Computed values

Formula & Symmetry & Case & Functional & Remark & Result \\
\hline
Fe2Si & P-3m1 & V substituting for Fe (next to 2 Fe and 6 Si), 1 in 24 & r²SCAN & doubtful: it includes the strain energy of another functional's geometry & ΔE$_{sub}$ 0.01 eV \\
stannite Ag$_{2}$CdGeSe$_{4}$ (100) surface & I$\bar{4}$2m & 8.8 Å film & LDA & - & ionisation energy 5.65 eV \\
Fe$_{9}$AlGa$_{2}$ & Immm & - & LDA & - & net spin moment 1.40 Bohr magnetons per atom \\
ordered Ga$_{0.75}$Al$_{0.25}$N & I$\bar{4}$2m & - & GGA-PBEsol & - & unit-cell parameter a 4.470 Å; cell length c 8.936 Å \\
ZrGaAl$_{2}$ & I4/mmm & Zn-on-Ga substitution, 1 in 9 & GGA-PBEsol & - & electronic density of states near the Fermi level (within about 0.4 eV) 0.358 states/eV per atom \\
La$_{3}$ScO$_{6}$ (010) surface & Amm2 & 9.3 Å film & HSE & - & CBM depth below vacuum 1.56 eV \\
YPtAg & - & (010) film, about 14 Å thick (on the ordered crystal's own axes), with Nd for the outermost Y & GGA-PBEsol & - & highest spin moment of any atom 3.221 μB \\
Sr2Zn3InAl4 & P-4m2 & neutral In-on-Al antisite (site 2 of 3), 30-atom cell, from the pure elements & r2SCAN+D3(BJ) & - & E$_{form}$ -0.15 eV \\